Simulation summary

Crystal & Symmetry & Functional & Shear modulus [GPa] & Young's modulus [GPa] \\
\hline
HfZrO4 & P21 & r2SCAN & 112 & 287 \\
LaCa$_{3}$Sb$_{3}$ & P2$_{1}$3 & r²SCAN+rVV10 & 28.1 & 70 \\
V$_{3}$SrO$_{7}$ & Pmmn & r²SCAN+U & 23 & 61 \\
A15 IrNb$_{3}$ & - & r2SCAN & 111 & 288 \\
SnFe$_{3}$ & Pm$\bar{3}$m & r2SCAN & 66 & 171 \\
CoMn$_{3}$Si$_{4}$ & R3 & r2SCAN & 107 & 269 \\
Co$_{5}$Fe$_{4}$ & I4/mmm & r2SCAN & 111 & 281 \\
ordered TiGe$_{0.25}$Si$_{1.75}$ & I2$_{1}$2$_{1}$2$_{1}$ & r2SCAN & 119 & 281 \\
Pd$_{13}$Fe$_{3}$ & Amm2 & r2SCAN & 61 & 164 \\
CaBaSi & Pnma & r2SCAN & 20 & 51 \\
GaZnCo & Pmmm & r2SCAN & 66 & 166 \\
ZrUC$_{2}$ & R$\bar{3}$m & r2SCAN & 118 & 287 \\
Li2BeSiO4 & C2221 & r2SCAN & 70 & 174 \\
Sc2IrO6 & P42/mnm & r2SCAN & 77 & 205 \\
Ga$_{4}$Ti$_{2}$Ho & I4/mmm & r2SCAN & 63 & 157 \\
chalcopyrite CuTlS$_{2}$ & I$\bar{4}$2d & r2SCAN & 23 & 62 \\
MnCd$_{4}$S$_{5}$ & R3m & r2SCAN & 17 & 47 \\
orthorhombic NiYO$_{3}$ perovskite & - & r2SCAN & 89 & 233 \\
inverse spinel SnMg$_{2}$O$_{4}$ & Imma & r2SCAN & 75 & 192 \\
LiCaPO4 & P61 & r2SCAN & 47 & 117 \\
Ba$_{2}$OBr$_{2}$ & Ibam & r2SCAN & 10 & 28 \\
K$_{2}$ZnCr$_{4}$O$_{14}$·2H$_{2}$O & P$\bar{1}$ & r²SCAN+rVV10 & 11 & 31 \\
Mg3ZnS4 & P-43m & r2SCAN & 24 & 63 \\
In$_{2}$Ti$_{4}$C & I4$_{1}$/amd & r2SCAN & 75 & 188 \\
spinel Cu$_{2}$GeO$_{4}$ & I4$_{1}$/amd & r2SCAN & 55 & 142 \\
Fe$_{4}$LaP$_{12}$ & Im$\bar{3}$ & r2SCAN & 130 & 309 \\
Gd$_{2}$CaO$_{4}$ & Fd$\bar{3}$m & r2SCAN & 46 & 122 \\
Ni$_{3}$O$_{4}$ & Cmmm & r²SCAN+U & 89 & 226 \\
CuRh$_{2}$Ba & R3m & r2SCAN & 30 & 79 \\
AlNa$_{3}$As$_{2}$ & Ibam & r2SCAN & 15 & 38 \\
V$_{2}$CaO$_{5}$ & Pmmn & r2SCAN & 48.9 & 122 \\
Cu2AlS3 & Cc & r2SCAN & 30 & 80 \\